At the PBEsol level, the band of the rock of CH2 bonded to C and Mo (mixed with the rock of CH3 bonded to C; one mode per cell) at the reacting site after the step O-MoCl4* + BEt3 → O-MoEtCl3* + BEt2Cl (earlier: MoCl5 binds at O-H and loses Cl as HCl) on hydroxylated α-cristobalite SiO₂(101) (single silanols, 4.9 OH/nm²) (1.6 nm² per periodic cell) (remark: not checked against measurements; the product may have lower forms) shows an infrared intensity (per cell, field normal to the surface) of 0.0 km/mol.